Task: estimate the DFT-HSE06 result for cubic RhNiZnGa [F-43m].
Answer: calculated band gap 0.00 eV

Task: estimate the MACE-MPA-0 (machine-learned potential) result for cubic CuFe2Si [Fm-3m].
Answer: energy of formation -0.11 eV/atom